DFT results

InGaBi$_2$ in C2/m / LDA / electronic DOS in a window of about ±0.2 eV centered on the Fermi energy 0.389 states/eV per atom
AsS in Fm-3m, at 4.5 GPa / rev-vdW-DF2 / electronic DOS in a window of about ±0.2 eV centered on the Fermi energy 0.599 states/eV per atom / Fermi-surface average of v$_F$ 12.04 10⁵ m/s / ΔH relative to C2/c 170.0 meV atom⁻¹
BaRhWO$_6$ in P312 / r²SCAN / electronic DOS in a window of about ±0.2 eV centered on the Fermi energy 0.358 states/eV per atom / spin polarization around the Fermi energy -99.65 % / max. atomic spin moment m$_s$ 0.610 μ_B
Hf$_2$VGe$_2$ in P4/mbm / r2SCAN+SOC / electronic DOS in a window of about ±0.2 eV centered on the Fermi energy 0.487 states/eV per atom